DFT results

DFT (r2SCAN) run on Ga6P4AsSb (space group P3m1, no. 156) finished: density = 4.649 g/cm³, mean distance to the nearest neighbour = 2.400 Å, lattice constant a = 3.947 Å, lattice constant c = 19.56 Å, mean distance from the Ga site to its 4 nearest neighbours = 2.429 Å